First-principles data

At the r2SCAN+rVV10 level, Gd-doped tetragonal (P42/nmc) ZrO$_{2}$ with Gd on 6.25% of cation sites and compensating vacancies on 1.56% of O sites (coherent with the (111) plane of the polar phase at +1% biaxial strain, in its own most stable orientation, one SQS supercell (Zr$_{30}$Gd$_{2}$O$_{63}$)) (remark: not checked against measurements) shows a shortest cell edge in the pseudocubic setting of 5.117 Å, an intermediate pseudocubic lattice parameter of 5.128 Å and a largest of the three pseudocubic cell lengths of 5.227 Å.